1. Ti2NbSn(100) (P42/mmc, No. 131): r2SCAN specific surface energy 1.75 J m⁻²
2. Sc3Si (Cmcm, No. 63): r2SCAN formation enthalpy -0.49 eV/atom
3. Ge2MoO7 (P21/m, No. 11): r2SCAN+rVV10 ρ 4.71 g/cm3, energy above the convex hull of competing phases 160 meV atom⁻¹, cohesive energy 5.22 eV/atom
4. ZnFe2S4 (Ama2, No. 40): HSE06 calculated minimum direct band gap 1.62 eV